Simulation summary

reduced-density amorphous InGaZnO4 (ρ = 4.75 g cm⁻³), O atom (bonded to 1 In, 1 Ga and 2 Zn; 2.67 Å from the defect) at an O vacancy holding one H (charge +1; as H on metal; the missing O was bonded to 2 In, 1 Ga and 1 Zn; nearest metals Ga at 2.0 Å, In at 2.0 Å, In at 2.5 Å, Zn at 2.8 Å and Zn at 3.5 Å); HSE06 on r2SCAN geometries (remark: such values missed their lab check; a learned potential made the glass; the sign means little, as η is near 1); quadrupole coupling C_Q of ¹⁷O: 2.45 MHz